crystal; space group; case; theory; remark; defect formation energy [eV]
NbWV₂S₈; Pmm2, no. 25; neutral Nbᵢ, 24-atom cell, from the pure elements; PET-OMat-S (machine-learned potential); doubtful: it includes the strain energy of another functional's geometry; -1.24
MgZrGa₆; P4/mmm, no. 123; neutral V_Mg, 32-atom cell, from the pure elements; DFT-PBEsol; doubtful; 0.34
La8Ge5As; I-4; neutral C interstitial, 28-atom cell, from the pure elements; DFT-PBEsol; -; 1.28
B2S2O9; -; neutral B vacancy in a sheet, 52-atom cell, from the pure elements; DFT-PBEsol; -; 10.47